Within r2SCAN, CdBe$_7$S$_5$Se$_3$ (P3m1) ((0001) biaxial strain, ε = +1.5%) is found to have a strain perpendicular to the (0001) plane of -0.582 %.